Simulation summary

PET-MAD-S 1.6+D3(BJ) (machine-learned potential) predicts that monoclinic C7H5AtO2 (space group P2_1, #4) (remark: without LO-TO splitting) has a highest zone-center phonon of 3170 cm⁻¹.
MACE-MPA-0 (machine-learned potential) gives orthorhombic RuCo2PdNi4 (space group Pmmm, #47) (remark: without LO-TO splitting) a highest zone-center phonon of 225 cm⁻¹.
GGA-PBEsol gives cubic TiTa15 (space group Pm-3m, #221) (remark: without LO-TO splitting) a highest zone-center phonon of 192 cm⁻¹.
GGA-PBEsol gives tetragonal Fe3Rh2 (space group P4/mmm, #123) (remark: without LO-TO splitting) a highest zone-center phonon of 291 cm⁻¹.